| formula | system | method | remark | BE(C 1s) relative to E_vac of the surface prior to adsorption (single-line experimental calibration) [eV] |
|---|---|---|---|---|
| α-cristobalite SiO2(101) with 2.4 OSiMe3 and 2.4 OH per nm² | surface C atom (bonded to 3 H, and to O of the adsorbate; 1.3 Å below the adsorbate-free surface's top heavy atom) beside reacted RuO4 (turned into CH3O4Ru (with CH3 from the slab, on Si)), coverage 0.61 per nm² | HSE06 ΔSCF on r2SCAN+rVV10 geometries | its lab check passed, but had no case like this; one of several forms of this termination; other products may be lower | 291.23 |